Computed values

r2SCAN predicts that Nb deposited on InP(110) has an energy per unit interface area of -0.69 J/m².
r2SCAN gives a-Hf0.9Al0.1O1.95 in contact with monolayer WS2 (remark: a learned potential made the glass; this method failed its lab check) an insulator mass density ρ of 8.418 g/cm^3 and an insulator's high-frequency relative permittivity ε∞ of 3.997.
r²SCAN with HSE06's opening gives amorphous SiO2/largely crystalline HfO2 with an oxide layer of Tb (remark: a learned potential made the glass; 4f levels left out) a theoretical energy gap of the slab of 4.952 eV.
r²SCAN with HSE06 band edges predicts that TiSi2 deposited on Si(111), with Pt segregation (remark: this method failed its lab check) has an electron Schottky barrier of 0.55 eV and a hole Schottky barrier of 0.57 eV.
r2SCAN predicts that amorphous Ga2Si2O7 on Si (remark: a learned potential made the glass; this method failed its lab check) has an insulator mass density ρ of 3.171 g/cm^3 and an insulator's high-frequency relative permittivity ε∞ of 2.478.
r²SCAN with HSE06 band edges predicts that Tb deposited on BeTe(001) (remark: this method failed a lab check: a barrier's change between two contacts on one III–V crystal; this method failed a lab check: a barrier's change between two nitrides or other such compounds on Si or Ge; 4f levels left out) has an electron Schottky barrier of 1.15 eV and a hole Schottky barrier of 1.26 eV.
r2SCAN predicts that PtSi deposited on Si(110), with Se segregation has an energy per unit interface area of 0.62 J/m².
r²SCAN+rVV10 predicts that the PtSTe/MoS2 vdW heterojunction has an interlayer adhesion energy of 16.38 meV Å⁻², a van der Waals gap of 3.598 Å and an interface dipole of -0.176 eV.